polar o-Hf0.5Zr0.5O2 with 6.25% of the cations replaced by Ti, ε_biax = -1%, (001) film, one Hf15Zr15Ti2O64 SQS, monodomain, axes: 1 long, 3 along P (P = 0 in fluorite) | PBEsol (remark: not checked against measurements) | elastic stiffness constant C11 399 GPa | elastic stiffness constant C22 388 GPa | elastic stiffness constant C33 387 GPa | elastic stiffness constant C23 134 GPa | elastic stiffness constant C13 120 GPa | elastic stiffness constant C12 165 GPa
bare Si(001) slab with the (2×1) reconstruction, band of the Si-H stretch of SiH bonded to C and two Si (one mode per cell) at the reacting site after the step SiH2Cl2(g) → SiHCl2* + H* (at the two atoms of one dimer (bare Si and bare C)), cell area 2.4 nm² | rev-vdW-DF2 (remark: not checked against measurements; the product may have lower forms) | infrared intensity I_⊥ (per cell, field perpendicular to the surface plane) 11 km/mol
solid Zr(C4H9Se)2(C5H5)2 (C4H9Se has SMILES CC(C)(C)[Se-]), molecular crystal, space group P41212, 4 formula units per primitive cell | PBE0-D4//rev-vdW-DF2 (remark: the same calculation in rev-vdW-DF2 missed its lab check on differences between like compounds) | static sublimation energy without vibrational contributions 123.8 kJ/mol | enthalpy of sublimation at 298 K 118.2 kJ/mol | D4 London dispersion contribution to the sublimation energy (no vibrations) 122.2 kJ/mol
gas-phase dissociative electron attachment e⁻ + InH2(OEt) → InH(OEt) + H⁻ | B2GP-PLYP-D3(BJ)//ωB97X-D3(BJ) (remark: not checked against measurements) | thermochemical threshold at 0 K 2.34 eV
amorphous indium-zinc oxide (5:1 In:Zn), In atom (bonded to 5 O; 3.26 Å from the defect) at interstitial H (charge +1; as a hydroxyl; nearest metals In at 2.4 Å, In at 2.5 Å, In at 2.6 Å, In at 2.8 Å and In at 3.3 Å) | HSE06 on r2SCAN geometries (remark: such values missed their lab check, which had only other elements; a learned potential made the glass) | quadrupole coupling constant C_Q of ¹¹⁵In 84 MHz
α-cristobalite SiO2(101) surface with 4.9 single silanol groups per nm², O atom (in H3HfO3; bonded to H and Hf; accepting an H bond from O; one of 3 alike) of the adsorbed product of the step O-HfCl(OH)2* + H2O → O-Hf(OH)3* + HCl (earlier: HfCl4 binds at O-H and loses Cl as HCl, then H2O replaces the grafted group's Cl with OH, releasing HCl (twice)), adsorption density 0.61 nm⁻² | HSE06 ΔSCF on r2SCAN+rVV10 geometries (remark: its lab check passed, but had no case like this; the product may have lower forms) | O 1s core ionization energy (relative to the vacuum level of the surface with no adsorbate, calibrated using one experimental peak) 537.71 eV | O 1s chemical shift referenced to the substrate's own O 1s line -0.25 eV
IGZO (space group P2/m), Se_O, Ga and Zn ordered in rows, charge +1, spin 1/2, on the O site with 2 Ga and 2 Zn at a mean 2.03 Å, about Cs symmetry, nucleus: O with 2 Ga at 1.88 Å and 1 Zn at 2.03 Å, 2.92 Å from the atom with the most spin | PBEsol on HSE06 geometries (remark: this charge is never the stable one) | ¹⁷O A_iso -20.6 MHz | ¹⁷O anisotropic HFCC A_aniso (A∥ = A_iso + 2A_aniso) -7.22 MHz | ¹⁷O quadrupole coupling constant 6.32 MHz | site spin magnetisation (Voronoi-cell integration) 0.046 electrons
amorphous In-Ga-Zn oxide (In:Ga:Zn = 1:3:2), H atom (neighbours In at 1.80 Å (which has 4 O), Zn at 2.19 Å (4 O); nearest O at 2.56 and 2.62 Å) at interstitial H (charge -1; as H on metal; nearest metals In at 1.8 Å, Zn at 2.2 Å, Zn at 2.9 Å, Zn at 2.9 Å and Ga at 3.1 Å) | LAK on r2SCAN geometries (remark: such values missed their lab check, which had only other elements; a learned potential made the glass; usually not the lowest form at this charge; includes a lasting rearrangement of the glass) | ²H quadrupolar coupling constant (C_Q) 0.057 MHz | electric field gradient asymmetry parameter 0.02
one Fe atom on free-standing monolayer 1T-ZrS2 with two S vacancies, one in each face and as close as they can be | r2SCAN+rVV10 (remark: this method missed its lab check; the empty opening is metastable) | binding energy at the most stable site, relative to the free atom (positive = bound) 4.07 eV | saddle-point energy for passing through, measured from the free-atom limit -2.53 eV | energy at the most stable site relative to bulk Fe 0.81 eV | transition-state energy for passing through the sheet, relative to bulk Fe 2.35 eV | energy of the lowest-energy site referenced to the adatom on the pristine sheet -0.10 eV | ΔE_TS for passing through the sheet (ref. adatom on pristine sheet) 1.44 eV
amorphous In-Ga-Zn-O (In:Ga:Zn = 4:2:3), Ga atom (bonded to 5 O at 1.84 to 2.14 Å), defect-free, melt-quenched sample 1 | r²SCAN (remark: such values missed their lab check; a learned potential made the glass; the sign means little, as η is near 1) | ⁷¹Ga NMR quadrupolar coupling parameter C_Q -15.5 MHz | electric field gradient asymmetry parameter 0.95
system of two uncharged Sn atoms in free space, head-on impact, CM-frame energies, lowest electronic state obtained | scalar-relativistic r2SCAN (remark: not checked against measurements) | apsis of the collision at 1 eV 2.056 Å | apsis of the collision at 3 eV 1.951 Å | apsis of the collision at 10 eV 1.745 Å | apsis of the collision at 30 eV 1.507 Å | apsis of the collision at 100 eV 1.233 Å | apsis of the collision at 300 eV 0.991 Å
wurtzite AlN doped with 8.33% Y on the cation sites, 0 GPa, Al44Y4N48 quasirandom supercell, single configuration, one polar domain | PBEsol (remark: not checked against measurements) | e33 piezoelectric coefficient 1.80 C m⁻² | e31 piezoelectric coefficient -0.70 C m⁻² | e15 piezoelectric coefficient -0.36 C m⁻² | substrate-clamped piezoelectric coefficient (e31,f) -1.39 C m⁻²
gaseous GaMe(vinyl)⁺, singlet, cation of: methyl(vinyl)gallium | ωB97X-D3(BJ) | zero-point energy E_ZP 2.138 eV
interstitial O in a stack of monoclinic ZrO2(010) between TiN(001) electrodes with 5.5 more O per nm², 2.4 Å inside the electrode from interface 1, 9.2×10¹³ per cm² | LAK (remark: one site in one model; the defect moves or rebonds away from this site; not checked against measurements) | formation energy with the electron reservoir at the electrode Fermi level and O2 molecules as the atomic reservoir -0.69 eV
an extra Ir atom in amorphous Ru72B28, relaxed from the largest voids, mean over sites | PBEsol on r2SCAN geometries (remark: not checked against measurements; a learned potential made the glass) | incorporation energy with respect to bulk Ir 0.93 eV | solution energy at the transition state of the lowest-barrier hop (bulk Ir reference) 2.95 eV
CuAl2 (space group I4/mcm), In on Al's site | PBEsol (remark: not checked against measurements) | E_f − E_f,min for In sites, Cu-rich limit bounded by zero native defect formation energy 0.00 eV | E_f − E_f,min for In sites, Al-rich limit bounded by zero native defect formation energy 0.00 eV | formation energy relative to the most stable In site, at the midpoint of the chemical potential range 0.00 eV
formation of CH3C(O)CHC(CH2)O* + OH* from acac* + O* on the Mo(111) facet, acac: acetylacetonate | rev-vdW-DF2 (remark: this method missed its lab check) | transition-state energy relative to the separately adsorbed reactants 0.78 eV
scission of CH3C(CH3)O* into CH3CCH3* and O* on γ-TiAl(110) terminated by Al | optB88-vdW//rev-vdW-DF2 (remark: the same calculation in rev-vdW-DF2 missed its lab check) | activation energy from the adsorbed reactant 0.21 eV | energy of the activated complex relative to the reactant in the gas phase -1.49 eV
gaseous WO(NMe2), name: (dimethylamido)oxotungsten | ωB97X-D3(BJ) | zero-point energy E_ZP 2.311 eV
SiHMe3 adsorbed on bare Ru(0001), 0.99 intact molecules per nm² | r2SCAN+rVV10 (remark: at best metastable, as a reacted form is lower in r2SCAN+rVV10) | E_def(surface) 0.03 eV | adsorbate preparation energy 0.08 eV | interaction energy of the deformed adsorbate and surface -0.68 eV | non-local van der Waals contribution to the adsorption energy -0.43 eV
O interstitial in amorphous Ga2O3, where, in charge state 0, a peroxide bond joins an O with 1.95 and 2.01 Å bonds to Ga and an O with 2.02 and 2.13 Å bonds to Ga, E_F at the conduction band bottom, referenced to half the energy of O2 | DD-PBE0 (remark: a learned potential made the glass; not checked against measurements, and a related check on crystals missed; a single hole may be bound too weakly; one site in one model) | formation energy at charge -1 -0.21 eV
bare (100) face of TiN, (2,4-dimethylpentadienyl)(ethylcyclopentadienyl)ruthenium adsorbed on a full inhibitor layer of bis(dimethylamino)dimethylsilane (bound by SiMe2(NMe2)2 → SiC4H12N* + C2H6N*; 1.1 per nm²), 1.78 nm² supercell | optB88-vdW//r2SCAN+rVV10 (remark: not checked against measurements; its electronic state is in doubt) | molecular adsorption energy, E(surface + molecule) − E(surface) − E(molecule) -0.87 eV
N vacancy close to the Si3N4/Al0.25Ga0.75N interface for the two polar orientations of Al0.25Ga0.75N, Al0.25Ga0.75N (000-1) N-face against Si3N4, interface 2, 5.8 Å into Al0.25Ga0.75N, site bonded to 2 Al + 2 Ga | HSE06 (remark: one site in one model; this method missed its lab check) | trap energy E_T − E_v in Al0.25Ga0.75N band-edge reference, vertical transition +1 → 0 4.21 eV | E_relax after vertical transition (+1 → 0) 0.53 eV | trap energy E_T − E_v in Al0.25Ga0.75N band-edge reference, vertical transition 0 → +1 2.96 eV | E_relax after vertical transition (0 → +1) 0.72 eV | mass-weighted displacement ΔQ between charge states +1 and 0 2.4 amu^½ Å
hydrogenated amorphous carbon (a-C:H) with 36% H (modelled as C96H54), reaction C=C + HF → C(F)-CH of one molecule with one C=C bond, at one 1.35 Å bond picked for a low transition state, with the attacked C bonded to 3 C, and the double bond's other C to 3 C at angles of 109° and 115° to the bond | r2SCAN+rVV10 (remark: this method missed its lab check on reaction energies; the glass is a bond-switching model) | ΔG of reaction at 25 °C, 1 bar per gas 0.47 eV | ΔG of reaction at 400 °C, 1 bar per gas 1.09 eV | ΔG of reaction at 900 °C, 1 bar per gas 1.89 eV